Within r2SCAN+U+rVV10, W2MoO7 in P1 (remark: the magnetic order is undecided) is found to have a magnetic moment of 0.2 μB per atom.
Within DFT (r2SCAN), monoclinic MoLaN₃ in C2/c is found to have an electronic part of the relative permittivity at the r²SCAN level of 7.18.